{"compound": "Pt3O4", "space_group": "Pm-3n", "method": "r2SCAN", "average net Bader charge per Pt atom [e]": 1.18, "average net Bader charge per O atom [e]": -0.89}
{"compound": "NiO4RhZn", "space_group": "Imma, No. 74", "method": "r2SCAN+U", "average net Bader charge per Zn atom [e]": 1.34, "average net Bader charge per Ni atom [e]": 1.36, "average net Bader charge per Rh atom [e]": 1.56, "average net Bader charge per O atom [e]": -1.07}
{"compound": "Ga2Hg2I7", "space_group": "P1, No. 1", "method": "r2SCAN+rVV10", "average net Bader charge per Hg atom [e]": 0.20, "average net Bader charge per Ga atom [e]": 1.02, "average net Bader charge per I atom [e]": -0.35}
{"compound": "Cu4PtY5", "space_group": "P4/mmm, No. 123", "method": "r2SCAN", "average net Bader charge per Y atom [e]": 1.56, "average net Bader charge per Pt atom [e]": -1.92, "average net Bader charge per Cu atom [e]": -1.47}